Calculated properties

PBEsol on r²SCAN+rVV10 geometries gives a Pca2_1 ZrO2 (001) slab in vacuum (6 cation layers) (P ∥ c, 2 H2O(ads) per face and 1 H⁺ transferred (+ face → − face) per 27 Å² cell) (remark: not checked against measurements) a surface energy (mean of both faces, relative to the crystal and free H2O at 0 K) of -0.29 J/m², an energy relative to the bulk monoclinic (P21/c) phase and free H2O at 0 K of -27.8 meV per cation and an energy of the crystal that it was cut from relative to the bulk monoclinic (P21/c) phase of 52.3 meV per cation.